{"formula": "Cu1 In1 Pd1 Y1", "sg": "F4̄3m", "case": "keeping the YPtPdIn lattice", "xc": "PET-OMat-S (machine-learned potential)", "minimum optical phonon frequency ω_min at the Γ point (imaginary modes negative) [cm⁻¹]": 54.13}